Within r2SCAN+U+rVV10, Cs₂VBr₅Cl in No. 42 is found to have a distance between the nearest vanadium and chlorine atoms of 2.30 Å, a distance between the nearest vanadium and bromine atoms of 2.49 Å and a distance between the nearest cesium and bromine atoms of 3.70 Å. Within r²SCAN, MnCuGa in No. 194 is found to have a modulus of the copper nuclear quadrupole coupling e²Qq/h of 16.3 MHz, a highest nuclear quadrupole resonance frequency of copper of 8.34 MHz, an EFG V_zz (Ga) of 8.60 ×10²¹ V/m², a Ga-site field-gradient asymmetry parameter of 0.09, a modulus of the gallium nuclear quadrupole coupling e²Qq/h of 35.6 MHz and a highest nuclear quadrupole resonance frequency of gallium of 17.8 MHz. RbAtF in I4/mmm was studied in r2SCAN+rVV10, where its EFG V_zz (Rb) equals -0.98 ×10²¹ V/m², its Rb-site field-gradient asymmetry parameter equals 0.00, its modulus of the rubidium nuclear quadrupole coupling e²Qq/h equals 3.16 MHz, its highest nuclear quadrupole resonance frequency of rubidium equals 1.58 MHz, its EFG V_zz (At) equals 278 ×10²¹ V/m² and its At-site field-gradient asymmetry parameter equals 0.00. Within r2SCAN+U, CuMn2O5 in Cc is found to have a distance between the nearest manganese and oxygen atoms of 1.81 Å and a distance between the nearest copper and oxygen atoms of 1.89 Å. Within r²SCAN, Y₆GeAs₅ in No. 12 is found to have a ħω_p of 2.81 eV, a r.m.s. Fermi speed of 4.84 ×10⁵ m/s, an electrical resistivity times electron MFP of 33.3 ×10⁻¹⁶ Ω m², a plasma frequency along the direction where it is lowest of 2.75 eV, a largest principal plasma frequency of 2.89 eV and a ρλ product along the best axis of 31.6 ×10⁻¹⁶ Ω m². Within r2SCAN+rVV10, SrZnAsI in No. 166 is found to have a conduction-band effective mass of 0.16 m₀. Within r²SCAN, LaYNi₂Si₂ in No. 164 is found to have a maximum ρλ over the transport axes of 20.2 ×10⁻¹⁶ Ω m². Within r²SCAN, La₄PtAu₃ in No. 25 is found to have an unscreened plasma energy of the conduction electrons of 4.17 eV, a lowest bare plasma energy over all polarisations of 3.82 eV, a lowest plasmon frequency of 11.86 eV, a localised surface plasmon Q factor (−ε_1/ε_2) for 633 nm light of 0.64, a solar absorptance α_s (opaque) of 40 % and a fraction of daylight transmitted by a 10-nm-thick film of 44 %. Within r2SCAN+rVV10 shifted to the HSE06 gap, MgHg₂S₃ in No. 36 is found to have a computed excess of the optical onset over the energy gap of 0.03 eV, a direct absorption edge (α = 10 μm⁻¹) of 2.91 eV, an optical absorption coefficient for vertical transitions at a wavelength of 589 nm of 5.1 per μm and a theoretical maximum power conversion efficiency of a 0.5 μm thick solar cell from direct absorption of 26.6 %. RbK₂Au₃P₂ in No. 166 was studied in r2SCAN+rVV10, where its average QTAIM atomic volume of Rb equals 29.0 Å³, its average QTAIM atomic volume of K equals 20.9 Å³, its average QTAIM atomic volume of Au equals 26.6 Å³ and its average QTAIM atomic volume of P equals 30.3 Å³. NaOsCl₆ in No. 148 was studied in HSE, where its computed band gap equals 2.06 eV. Within r2SCAN+U+rVV10, CsFeBr₄ in No. 62 is found to have an energy offset ΔE to the next same-spin valence band of 0.00 eV. Tl₃Mn₂Br₂Cl₅ in No. 139 was studied in r2SCAN+U+rVV10 shifted to the HSE06 gap, where its n(E ⊥ c) at 589 nm equals 2.09 and its refractive index at 589 nm for light polarized along c equals 2.11. Within r2SCAN+rVV10 shifted to the HSE06 gap, C₁₂H₁₀CuN₆O₃ in No. 2 is found to have a refractive index for 589 nm light polarised at an angle of 46° to the b-axis of 1.54, a principal refractive index at 589 nm (29° from a) of 2.00 and a refractive index at 589 nm at 16° to the c axis of 2.19. Fe₃Te₂Se in No. 35 was studied in r2SCAN+rVV10, where its m_e*[100] equals 1.9 m₀, its effective mass of electrons along the crystallographic b axis equals 4.5 m₀ and its electron effective mass m_e* along the c direction equals 30 m₀. Within r2SCAN+U, RbCaCeBr₆ in No. 163 is found to have an energy above the hull (EAH) of 16 meV atom⁻¹ and a mass density of 3.39 g cm⁻³. Within r2SCAN+U+rVV10 shifted to the HSE06 gap, CsK₂VCl₆ in No. 146 is found to have a static refractive index n(0) of 1.62, an ε_∞ of 2.64, a refractive index at a wavelength of 589 nm of 1.65, an optical anisotropy Δn in the long-wavelength limit of 0.006, a birefringence at 589 nm of 0.006 and a V-number of 32. RhAu₂Zn₅ in No. 139 was studied in r²SCAN, where its ħω_p equals 6.63 eV, its r.m.s. Fermi speed equals 9.82 ×10⁵ m/s, its electrical resistivity times electron MFP equals 11.4 ×10⁻¹⁶ Ω m², its plasma frequency along the direction where it is lowest equals 5.17 eV, its largest principal plasma frequency equals 7.25 eV and its ρλ product along the best axis equals 9.60 ×10⁻¹⁶ Ω m². Within r²SCAN, U₂Mn₁₂P₇ in No. 174 is found to have a net spin moment of 0.14 μB/atom. Within r2SCAN+rVV10, C₆H₂₂N₄O₁₆P₄Zn₄ in No. 2 is found to have a m_e* (DOS) of 0.76 m₀, an effective density of states at the conduction band edge at 300 K of 1.7e+19 per cm³, an energy separation between the two lowest conduction bands of 1.65 eV, a hole effective mass of 13 m₀, a density-of-states mass m_d* for holes of 11 m₀ and a N_v at 300 K of 9.3e+20 per cm³. Within r²SCAN, Ca3Mg4Si4 in Immm is found to have a nearest-neighbour spacing d(Si–Si) of 2.48 Å, a distance between the nearest magnesium and silicon atoms of 2.71 Å and a distance between the nearest calcium and silicon atoms of 3.08 Å. Cs₆TaP₄ in No. 186 was studied in r2SCAN+rVV10, where its DOS at E_F equals 0.67 per eV per atom. Within r2SCAN+rVV10, GeTaS₃ in No. 62 is found to have a reflectivity (450 nm) of 23 %, a reflectivity (550 nm) of 28 %, a reflectivity (633 nm) of 30 % and a reflectivity (650 nm) of 34 %. CrFe in No. 129 was studied in r²SCAN, where its imaginary part of the interband dielectric function at 3 eV equals 22 and its imaginary part of the interband dielectric function at 5 eV equals 8.8.